Calculated properties

Q: What does HSE06 ΔSCF on r2SCAN+rVV10 geometries give for a surface Hf atom (bonded to 6 O, and to O of the adsorbate; 1.4 Å below the adsorbate-free surface's top heavy atom; one of 3 alike) beside intact adsorbed dicobalt hexacarbonyl tert-butylacetylene on clean m-HfO2(-111) (coverage 0.76 per nm²) (remark: its lab check passed, but had no case like this; at best metastable, as a reacted form is lower; less sure, as electrons probably drifted into a level that the hole pulls down; less sure for a transition metal in a compound)?
A: The core-level Hf 4f7/2 binding-energy shift (relative to the substrate's own line) is 0.13 eV.